First-principles data

Fe3Ni2 (R-3m) by MACE-MPA-0 (machine-learned potential) -> lowest optical-branch frequency at the BZ center (negative for an imaginary mode) 67.85 cm^-1
orthorhombic LaIrPb2 (#63) by optB88-vdW (remark: doubtful: it includes the strain energy of another functional's geometry) -> enthalpy of formation -0.21 eV atom⁻¹
Ba2TaNbO6 (P4/mmm) by r²SCAN -> lattice parameter a 5.800 angstrom, c lattice constant 4.098 angstrom, volumetric mass density 7.764 g/cc, mean NN distance 2.206 angstrom
trigonal VPt2Se6 (#164) by rev-vdW-DF2 -> net magnetization 0.14 μB/atom
monoclinic Cs2Hg2Br2I3Cl (#6), -0.8% uniaxial deformation along [001] by SOGGA (remark: doubtful) -> mh* (harmonic average over directions) 2.053 m₀
tetragonal WCr2PtC (#123), (001) plane strained biaxially by -0.5% by PBEsol+SOC -> net magnetization 0.00 μB/atom
rhombohedral Cd4ZnS5 (#160), (0001) plane strained biaxially by +2.4% by Stillinger-Weber (force field) -> volume per atom 24.5 Å^3/atom
tetragonal MgScTi4Ni6 (#139) by mBEEF -> D(E) averaged from about 0.4 eV below to about 0.4 eV above EF 0.894 states/eV per atom